DFT results

gas-phase reaction InCl2(Me-amd) → InCl2 + Me-amd, Me-amd: N,N'-dimethylacetamidinato
functional: a collision-limit estimate on ωB97M(2)//PBE0-D3(BJ)
remark: not checked against measurements
log10(k∞,max/s⁻¹) at 200 °C: -19.6
log10(k∞,max/s⁻¹) at 300 °C: -12.8
log10(k∞,max/s⁻¹) at 400 °C: -8.0

clean NiSi(010) (Pnma setting, b the shortest axis), surface Ni atom (bonded to 4 Si, and to N of the adsorbate; 0.2 Å above the adsorbate-free surface's top heavy atom) beside intact adsorbed NF3, coverage = 0.89/nm2
functional: RPBE ΔSCF on r2SCAN+rVV10 geometries
remark: its lab check passed, but had no case like this; the thin slab distorts; the surface is metastable, as it has a lower form; its calibration, in a metal, may not carry over; at best metastable, as a reacted form is lower
Ni 2p3/2 core-electron binding energy (CEBE) from E_F on a scale anchored to one measured line: 852.98 eV

Si2H6 adsorbed on bare TiN(100), coverage 0.86 per nm², intact
functional: RPBE
remark: the same calculation in r2SCAN+rVV10 missed its lab check
adsorption energy E_ads (negative = exothermic): 0.09 eV

rutile GeO2 (space group P4_2/mnm, #136), copper incorporated on the germanium sublattice, charge -1, spin 1, about D2h symmetry, nucleus: O with 2 Ge at 1.84 Å and 1 Cu at 1.96 Å, 1.96 Å from the atom with the most spin, mean of 2 alike
functional: PBEsol on HSE06 geometries
¹⁷O hyperfine coupling (A_xx + A_yy + A_zz)/3: -41.1 MHz
b(¹⁷O) in A∥ = a + 2b: -10.4 MHz
¹⁷O NQCC: 8.36 MHz
atomic spin population (Voronoi partitioning): 0.122 electrons

gaseous [Li(NEt2)]2
functional: PBE0-D3(BJ)
shortest center-to-ligand Li-N distance: 1.917 Å
maximum centre–ligand Li–N bond distance: 1.943 Å
IAO charge on the central Li: 0.80 e
atoms-in-molecules (AIM) charge of the central Li atom: 0.89 e
separation of the two central atoms: 2.247 Å

c-Si, substitutional iridium impurity, N_defect = 1e20 cm^-3, charge state +1, free-carrier scattering omitted
functional: r2SCAN + T-matrix and Boltzmann transport
remark: this method missed its lab check on dopants that give free carriers
mean phonon-defect scattering rate at 1 THz (force-constant perturbation only): 0.031 ns⁻¹
mean phonon-defect scattering rate at 1.5 THz (force-constant perturbation only): 0.15 ns⁻¹
mean phonon-defect scattering rate at 2 THz (force-constant perturbation only): 0.44 ns⁻¹
mean phonon-defect scattering rate at 3 THz (force-constant perturbation only): 2.7 ns⁻¹
mean phonon-defect scattering rate at 4 THz (force-constant perturbation only): 18 ns⁻¹
mean phonon-defect scattering rate at 6 THz (force-constant perturbation only): 53 ns⁻¹

Hf(OiPr)4 adsorbed on dried amorphous SiO2, with strained, exposed Si and 1.4 free OH per nm², coverage 0.34 per nm², reacted: split into HfC9H21O3 (on O and Si) and C3H7O (on Si), 1 Hf-O bond opened
functional: rev-vdW-DF2//r2SCAN+rVV10
remark: the same calculation in r2SCAN+rVV10 missed its lab check; one small patch, and a learned potential made the glass; counts from the monomer, though the vapour can be largely dimers; the surface is metastable, as it has a lower form; other products may be lower
ΔE_ads, reactive, from the gas phase (exothermic < 0): -4.45 eV

gas-phase conversion of Al(CH3)2Cl to Al(SiH3)(CH3)Cl via silylation by SiH4 with release of CH4
functional: transition-state theory with Eckart tunneling on PBE0-D3(BJ)//ωB97X-D3(BJ)
remark: not checked against measurements
log₁₀ of the second-order rate constant (cm³ molecule⁻¹ s⁻¹) in the infinite-pressure limit at 100 °C: -29.2
log₁₀ of the second-order rate constant (cm³ molecule⁻¹ s⁻¹) in the infinite-pressure limit at 200 °C: -25.9
log₁₀ of the second-order rate constant (cm³ molecule⁻¹ s⁻¹) in the infinite-pressure limit at 300 °C: -23.6
log₁₀ of the second-order rate constant (cm³ molecule⁻¹ s⁻¹) in the infinite-pressure limit at 400 °C: -21.9

the reaction Mo(acac)3* → Mo(acac)2* + acac* on Mo(110), acac: acetylacetonate
functional: r2SCAN+rVV10//rev-vdW-DF2
remark: the same calculation in rev-vdW-DF2 missed its lab check; the barrier may be too low, as DFT didn't follow the whole path; an earlier saddle may be higher
activation energy from the adsorbed reactant: 1.27 eV
energy of the activated complex relative to the reactant in the gas phase: -6.01 eV

clean NiO(100) surface, reaction Ni* + BBr3(g) → [1 B in Ni's place, with 1 Br adsorbed]* + NiBr2(g) at a top Ni atom (originally bonded to 5 O), 1.38 nm² supercell
functional: RPBE//r2SCAN+rVV10
remark: not checked against measurements
conversion reaction energy: -1.21 eV

gas-phase reaction BCl2(NHEt) → BCl2(NH2) + C2H4
functional: ωB97M(2)//PBE0-D3(BJ)
remark: not checked against measurements
heat of reaction at 298 K (ΔH, negative if exothermic): 77.5 kJ/mol

SiC (polytype 3C, space group F-43m, dopant Ga, Si-site dopant occupancy 3.7%, concentration 1.8×10²¹ cm⁻³), periodic dopants in the neutral charge state, lattice vectors of the r2SCAN-relaxed undoped host, spin-orbit effects omitted
functional: TASK on r2SCAN geometries
remark: the same calculation in HSE06 missed its lab check
calculated dopant-induced band-gap change ΔE_g between host-derived band edges: -0.081 eV

F occupying the oxygen site in amorphous 2:3:1 In-Ga-Zn oxide, O site, pre-defect nearest-neighbor distances 1.88 Å (Ga), 2.02 Å (Ga), 2.12 Å (Zn), 2.22 Å (In)
functional: r2SCAN
remark: a learned potential made the glass; not checked against measurements; one site in one model; in a larger cell the conduction band may take its electrons
charge-state transition level (-/+) under the CBM: -1.03 eV

Σ13 (320)[001] symmetric tilt grain boundary in bcc Ta
functional: PBEsol + spin-orbit coupling + Landauer transport
remark: the same calculation in r2SCAN missed its lab check
specific resistance (resistance × area): 0.577 fΩ m²
R̄: 50.4 %
conductance per area from the Landauer formula: 0.8737 ×10¹⁵ S/m²

gas-phase dissociative ionization e⁻ + HfH(iPr)3 → Hf(iPr)3 + H⁺ + 2 e⁻
functional: B2GP-PLYP-D3(BJ)//ωB97X-D3(BJ)
remark: not checked against measurements
0 K thermochemical threshold energy: 17.11 eV

4H-SiC, fluorine incorporated on the carbon sublattice, cubic-like C lattice site (k), N↑ − N↓ = 1 at charge 0 and 0 at charge -1 (moments in μB), local-minimum but not lowest-energy structure at charge -1
functional: r2SCAN
remark: one charge would lose its carrier to a band; this method missed its lab check
charge-state transition level (-/0) referenced to the VBM: 2.70 eV
charge-state transition level (-/0) under the CBM: -0.09 eV

polar Pca2₁ phase of HfO2 with 12.5 cat.% Te, stress-free, one Hf28Te4O64 SQS, monodomain, 1 = long axis, 3 = polarization direction with fluorite as the nonpolar reference
functional: PBEsol
remark: not checked against measurements; functionals disagree widely
d33: -0.6 pm/V
d33,f (clamped film, along c): -2.35 pm/V

OH-terminated a-InGaZnO4 (rearranged) after substitution of Br for 5.2 OH per nm², reaction OH(surface) + HBr(g) → Br(surface) + H2O(g), 1.16 nm² supercell
functional: RPA@PBEsol//r2SCAN+rVV10
remark: not checked against measurements; a rebuilt layer, which a real surface needn't reach; one patch of a glass that a learned potential made
integral reaction energy at this coverage, averaged from zero coverage: -0.61 eV

amorphous InGaZnO_x (In/Ga/Zn molar ratio 1/1/2), O atom (bonded to 1 Ga and 2 Zn; 3.08 Å from the defect) at an O vacancy holding one H (charge +1; as H on metal; the missing O was bonded to 1 In, 1 Ga and 2 Zn; nearest metals In at 2.0 Å, Zn at 2.3 Å, Zn at 2.4 Å, Ga at 2.7 Å and Zn at 3.5 Å)
functional: HSE06 on r2SCAN geometries
remark: such values missed their lab check; a learned potential made the glass; includes a lasting rearrangement of the glass
C_Q(¹⁷O): 5.27 MHz

rock salt MgO, sodium incorporated on the magnesium sublattice, N_defect = 1e20 cm^-3, charge state -1, free-carrier scattering omitted
functional: HSE06 (partly with r2SCAN force constants) + T-matrix and Boltzmann transport
remark: the same calculation in r2SCAN missed its lab check on dopants that give free carriers
average inverse relaxation time for phonon-defect scattering at 2 THz (mass term only): 0.00027 ns⁻¹
average inverse relaxation time for phonon-defect scattering at 3 THz (mass term only): 0.0015 ns⁻¹
average inverse relaxation time for phonon-defect scattering at 4 THz (mass term only): 0.0051 ns⁻¹
average inverse relaxation time for phonon-defect scattering at 6 THz (mass term only): 0.037 ns⁻¹
average inverse relaxation time for phonon-defect scattering at 8 THz (mass term only): 0.36 ns⁻¹
average inverse relaxation time for phonon-defect scattering at 12 THz (mass term only): 0.38 ns⁻¹

amorphous Ga-Zn mixed oxide with a molar Ga-to-Zn ratio of 1:2, O atom (bonded to 3 Zn; to 1 Ga and 2 Zn without the defect; 2.63 Å from the defect) at an O vacancy (charge 0; the missing O was bonded to 2 Ga and 2 Zn; nearest metals Ga at 1.6 Å, Ga at 1.7 Å, Zn at 2.6 Å, Zn at 2.8 Å and Zn at 3.3 Å)
functional: LAK on r2SCAN geometries
remark: such values missed their lab check; a learned potential made the glass; includes a lasting rearrangement of the glass
C_Q(¹⁷O): 4.89 MHz

TaLiO3 (space group R3c, #161), structure type LiNbO3, shear plane (0001), shear direction [-1100], other σ_ij = 0
functional: RPBE
true shear stress τ at γ = 12.1%: 6.88 GPa
true shear stress τ at γ = 14%: 6.76 GPa

O-deficient, Ca-doped monoclinic HfO2 (P21/c), 3.12% of cation sites holding Ca and 1.56% of O sites empty for charge neutrality, epitaxially strained to the (001) plane of the polar phase at 0% biaxial strain, in its own lowest-energy orientation, single Hf31CaO63 SQS
functional: LDA
remark: not checked against measurements
energy relative to the polar o-phase (Pca2_1) film: -37.3 meV per formula unit

gas-phase ion-pair formation e⁻ + MgCp → Mg⁺ + Cp⁻ + e⁻
functional: r2SCAN-D4//ωB97X-D3(BJ)
remark: not checked against measurements
0 K thermochemical threshold energy: 7.82 eV